Compound & Method & Remark & Segregation energy referenced to the identical defect in bulk Al$_{3}$Sc (negative values favor segregation) [eV] \\
\hline
diffusion of the pair of substitutional Ru and a vacancy on Al sites along the Σ5 (310)[001] symmetric tilt grain boundary in L12 Al3Sc & DFT-PBEsol & not checked against measurements & -2.56 \\